r2SCAN meta-GGA run on Sm5Fe2Ga (space group I4/mcm), (101) surface finished: E_surf = 1.1 J m⁻²
r²SCAN+U run on LiCrHP2O7 (space group P-1, #2) finished: largest site-resolved magnetic moment = 3.11 μ_B, saturation magnetization = 0.00 T, energy change from FM to the most stable non-FM ordering = -2 meV per magnetic atom
r2SCAN meta-GGA run on Nb12Mn12Ge3Si5B4 (space group P-6, #174) finished: magnetic moment per atom = 0.0 μ_B/atom
HSEsol run on TlAgHg2Si2O2F12 (space group P1, #1) finished: E_form = -2.2 eV/atom